hexagonal Li₂ZnB₂ in P6̄m2 by DFT-PBE → formation energy -0.13 eV/atom
triclinic K₃Hg₂In₃O₈ in P1̄ by DFT (r2SCAN) → formation energy -1.46 eV/atom